First-principles data

crystal; case; theory; remark; result
the aqueous cleavage of the Si-Si bond of Si(SiH3)(OH)2-SiH3 (a cluster model of silicon) by HF2⁻; no further explicit waters, etchant at 1 mol/L, associative path; PBE0-D3(BJ)/SMD//B3LYP-D4; "this method missed its lab check; with so few waters the separated reactants lie too high, so the etchant seems too reactive"; "ΔG of the reactant complex vs. separated reactants (25 °C) -4.9 kJ mol⁻¹; ΔG_TS1 relative to the sum of the isolated reactants (Si–F bond making, T = 25 °C) 33.3 kJ mol⁻¹; free energy ΔG of the reaction intermediate referenced to infinitely separated reactants (adduct, 25 °C) 19.5 kJ mol⁻¹; free energy of the second transition state (Si–Si bond breaking, 2 hydrogen transfers) with respect to the isolated reactants at 25 °C 39.3 kJ mol⁻¹; free energy of the product complex with respect to the isolated reactants at 25 °C -105.4 kJ mol⁻¹"
Si(OH)3–CH3 + OH⁻(aq) (Si–C cleavage, low-k SiCOH cluster model); no further explicit solvent waters, etchant at 1 M, associative pathway; PBE0-D3(BJ)/SMD//B3LYP-D4; "this method missed its lab check; with so few waters the separated reactants lie too high, so the etchant seems too reactive"; "ΔG of the reactant complex vs. separated reactants (25 °C) -45.7 kJ mol⁻¹; ΔG_TS1 relative to the sum of the isolated reactants (Si–O bond making, T = 25 °C) 16.3 kJ mol⁻¹; free energy ΔG of the reaction intermediate referenced to infinitely separated reactants (adduct, 25 °C) -6.7 kJ mol⁻¹; ΔG of TS2 vs. separated reactants (Si–C cleavage + H transfer, 25 °C) 69.1 kJ mol⁻¹; free energy of the product complex with respect to the isolated reactants at 25 °C -121.8 kJ mol⁻¹"
the aqueous cleavage of the Ge-Ge bond of GeH2(OH)-GeH3 (a cluster model of germanium) by OH⁻ with N(CH3)4⁺; 3 further explicit waters, etchant at 1 mol/L, its parts already together, associative path; ωB97M-V/C-PCM//B3LYP-D4; this method missed its lab check; "ΔG of the reactant complex vs. separated reactants (25 °C) 1.4 kJ mol⁻¹; activation free energy ΔG‡ from the isolated reactants to TS1 at 25 °C (H transfer with formation of the Ge-O bond) 25.8 kJ mol⁻¹; Gibbs free energy at 25 °C of adduct intermediate Int1 referenced to the infinitely separated reactants 19.1 kJ mol⁻¹; free energy of the second transition state (Ge–Ge bond breaking) with respect to the isolated reactants at 25 °C 41.3 kJ mol⁻¹; Gibbs free energy of the second intermediate (bond cleaved, new group on the central atom) relative to the separated reactants at 25 °C 26.6 kJ mol⁻¹; G_rel of the 3rd TS (H transfer, T = 25 °C, zero at separated reactants) 53.2 kJ mol⁻¹"
Ti-O bond breaking by H3PO4(aq) in TiO2 modeled as a Ti(OH)2F-OTi(OH)3 cluster; 3 additional explicit waters, etchant concentration 1 mol/L, via initial coordination of the entering group to the metal; ωB97M-V/SMD//B3LYP-D4; "this method missed its lab check; includes the metal's uptake of water; the metal may hold too few waters; forms with a further bridge, which can be much lower, were left out"; "ΔG of the reactant complex vs. separated reactants (25 °C) -33.0 kJ mol⁻¹; ΔG_TS1 relative to the sum of the isolated reactants (Ti–O bond making, T = 25 °C) -11.9 kJ mol⁻¹; G(first intermediate) − G(separated reactants) at 25 °C (intermediate with the bond intact and a new non-water group on the metal) -57.0 kJ mol⁻¹; Gibbs free energy change from the isolated reactants to the second transition state (involving 2 H transfers) at 25 °C -13.2 kJ mol⁻¹; ΔG of the second intermediate vs. separated reactants (bond intact, new ligand other than H2O on the metal, 25 °C) -37.5 kJ mol⁻¹; free energy of the product complex with respect to the isolated reactants at 25 °C -17.6 kJ mol⁻¹"